| crystal | space group | theory | remark | result |
|---|---|---|---|---|
| Mg2MnSbO6 | P1 | DFT-HSE06 | - | high-frequency dielectric constant ε∞ 3.98; refractive index (RI) 1.99; optical birefringence 0.135; reflectance in the transparent region below the gap 0.110; clamped-ion polarisability 12.6 Å³ per formula unit |
| barium trisulfide | P-421m, tetragonal | r²SCAN and r²SCAN+rVV10 | - | high-frequency dielectric constant ε∞ 5.61; lattice contribution to the static dielectric constant 5.53; refractive index (RI) 2.37; optical birefringence 0.151; reflectance in the transparent region below the gap 0.165; clamped-ion polarisability 14.2 Å³ per formula unit |
| Bi7O5F11 | C2 | DFT-r2SCAN | - | high-frequency dielectric constant ε∞ 3.95; lattice contribution to the static dielectric constant 28.5; refractive index (RI) 1.99; optical birefringence 0.143; reflectance in the transparent region below the gap 0.109; clamped-ion polarisability 40.5 Å³ per formula unit |
| Sr2MoO4 | Pbca | r²SCAN+U and HSE06 | has imaginary modes | high-frequency dielectric constant ε∞ 4.72; lattice contribution to the static dielectric constant 15.2; refractive index (RI) 2.17; optical birefringence 0.169; reflectance in the transparent region below the gap 0.137; clamped-ion polarisability 13.4 Å³ per formula unit |
| LiVO2(TeO3) | P212121 | DFT-HSE06 | - | high-frequency dielectric constant ε∞ 4.10; refractive index (RI) 2.02; optical birefringence 0.130; reflectance in the transparent region below the gap 0.115; clamped-ion polarisability 12.4 Å³ per formula unit |
| Ca2MoO4 | Pbca | DFT-HSE06 | - | high-frequency dielectric constant ε∞ 4.50; refractive index (RI) 2.12; optical birefringence 0.139; reflectance in the transparent region below the gap 0.129; clamped-ion polarisability 11.9 Å³ per formula unit |
| Zr2Y2O5Se2 | I4/mmm, tetragonal | DFT-HSE06 | - | high-frequency dielectric constant ε∞ 5.13; refractive index (RI) 2.26; optical birefringence 0.080; reflectance in the transparent region below the gap 0.150; clamped-ion polarisability 26.5 Å³ per formula unit |
| wadeite-type SnRb2Si3O9 | - | DFT-r2SCAN | - | high-frequency dielectric constant ε∞ 2.67; lattice contribution to the static dielectric constant 3.98; refractive index (RI) 1.63; optical birefringence 0.009; reflectance in the transparent region below the gap 0.058; clamped-ion polarisability 18.2 Å³ per formula unit |
| Cu2MoTe4 | I-42m | DFT-HSE06 | - | high-frequency dielectric constant ε∞ 10.8; refractive index (RI) 3.29; optical birefringence 0.209; reflectance in the transparent region below the gap 0.285; clamped-ion polarisability 35.3 Å³ per formula unit |
| Cr3RbO8 | C2/m, monoclinic | DFT-HSE06 | - | high-frequency dielectric constant ε∞ 3.54; refractive index (RI) 1.88; optical birefringence 0.237; reflectance in the transparent region below the gap 0.094; clamped-ion polarisability 20.5 Å³ per formula unit |
| Nd2NCl3 | Pbcn, orthorhombic | DFT-HSE06 | - | high-frequency dielectric constant ε∞ 3.88; refractive index (RI) 1.97; optical birefringence 0.103; reflectance in the transparent region below the gap 0.107; clamped-ion polarisability 17.0 Å³ per formula unit |
| VZr11O24 | Pmm2, orthorhombic | r²SCAN+U and HSE06 | - | high-frequency dielectric constant ε∞ 4.85; lattice contribution to the static dielectric constant 48.0; refractive index (RI) 2.20; optical birefringence 0.115; reflectance in the transparent region below the gap 0.141; clamped-ion polarisability 54.1 Å³ per formula unit |
| PtSnSe4 | P2/m | r²SCAN and r²SCAN+rVV10 | - | high-frequency dielectric constant ε∞ 13.1; lattice contribution to the static dielectric constant 4.65; refractive index (RI) 3.62; optical birefringence 0.590; reflectance in the transparent region below the gap 0.322; clamped-ion polarisability 27.3 Å³ per formula unit |
| vanadyl molybdate | Cm, monoclinic | DFT-HSE06 | - | high-frequency dielectric constant ε∞ 5.23; refractive index (RI) 2.29; optical birefringence 0.363; reflectance in the transparent region below the gap 0.153; clamped-ion polarisability 11.9 Å³ per formula unit |
| GeSiON2 | P21, monoclinic | DFT-HSE06 | - | high-frequency dielectric constant ε∞ 3.38; refractive index (RI) 1.84; optical birefringence 0.105; reflectance in the transparent region below the gap 0.087; clamped-ion polarisability 6.76 Å³ per formula unit |
| thallium aluminum molybdate | P-3m1, trigonal | DFT-HSE06 | - | high-frequency dielectric constant ε∞ 3.15; refractive index (RI) 1.78; optical birefringence 0.052; reflectance in the transparent region below the gap 0.078; clamped-ion polarisability 19.7 Å³ per formula unit |
| Mn5O8 | C2/m, monoclinic | DFT-HSE06 | - | high-frequency dielectric constant ε∞ 5.95; refractive index (RI) 2.44; optical birefringence 0.364; reflectance in the transparent region below the gap 0.175; clamped-ion polarisability 20.3 Å³ per formula unit |
| FeCaSbO5 | C2/c, monoclinic | DFT-HSE06 | - | high-frequency dielectric constant ε∞ 3.70; refractive index (RI) 1.92; optical birefringence 0.105; reflectance in the transparent region below the gap 0.100; clamped-ion polarisability 11.8 Å³ per formula unit |
| FeYBa2O5 | P21/c, monoclinic | DFT-HSE06 | - | high-frequency dielectric constant ε∞ 3.80; refractive index (RI) 1.95; optical birefringence 0.035; reflectance in the transparent region below the gap 0.104; clamped-ion polarisability 17.3 Å³ per formula unit |
| spinel Sc2MnSe4 | - | r²SCAN and PBEsol+U | - | high-frequency dielectric constant ε∞ 8.40; lattice contribution to the static dielectric constant 7.92; refractive index (RI) 2.90; optical birefringence 0.000; reflectance in the transparent region below the gap 0.237; clamped-ion polarisability 29.2 Å³ per formula unit |
| BiSbS3 | C2/m, monoclinic | DFT-HSE06 | - | high-frequency dielectric constant ε∞ 11.1; refractive index (RI) 3.33; optical birefringence 0.464; reflectance in the transparent region below the gap 0.289; clamped-ion polarisability 23.5 Å³ per formula unit |
| Li2Ga2GeS6 | Fdd2 | DFT-HSE06 | - | high-frequency dielectric constant ε∞ 4.49; refractive index (RI) 2.12; optical birefringence 0.068; reflectance in the transparent region below the gap 0.129; clamped-ion polarisability 30.8 Å³ per formula unit |
| Li4SeO5 | C2/c, monoclinic | DFT-r2SCAN | - | high-frequency dielectric constant ε∞ 2.85; lattice contribution to the static dielectric constant 5.30; refractive index (RI) 1.69; optical birefringence 0.070; reflectance in the transparent region below the gap 0.066; clamped-ion polarisability 8.75 Å³ per formula unit |
| Ba4RhSbO8 | Cmmm | DFT-r2SCAN | - | high-frequency dielectric constant ε∞ 4.64; lattice contribution to the static dielectric constant 10.1; refractive index (RI) 2.15; optical birefringence 0.027; reflectance in the transparent region below the gap 0.134; clamped-ion polarisability 28.9 Å³ per formula unit |